Simulation summary

## Cs3MnI5 (I4/mcm, tetragonal)
r2SCAN results
lattice parameter a: 10.29 Å
lattice parameter c: 16.63 Å